Q: What does r2SCAN+rVV10 give for one HF molecule on free-standing monolayer h-BN with a triangular nine-atom hole (six B and three N) whose 9 rim atoms each carry one H (in its physisorption well on the way in)?
A: The distance of its centre of mass from the sheet's mid-plane is 0.58 Å, the lateral distance of its centre of mass from the defect's centre is 0.95 Å, the angle between the line from the molecule's F to its H and the normal that points away from the sheet is 118 degrees, the Bader charge of the molecule is -0.08 e, the shortest distance from the molecule's H to the sheet's N is 1.70 Å and the F-H bond length in the molecule is 0.972 Å.

Task: estimate the r2SCAN+rVV10 result for one H2S molecule on free-standing graphene with a single-ring six-atom vacancy cluster edged by 6 C-H groups (one H per rim carbon) (at the transition state for passing through).
Answer: distance of its centre of mass from the sheet's mid-plane 0.00 Å, lateral distance of its centre of mass from the defect's centre 0.07 Å, acute angle between the line from the molecule's S to the mean of its H and the sheet's normal 90 degrees, Bader charge of the molecule 0.05 e, shortest distance from the molecule's H to the sheet's H 1.83 Å and shortest distance from the molecule's S to the sheet's H 2.09 Å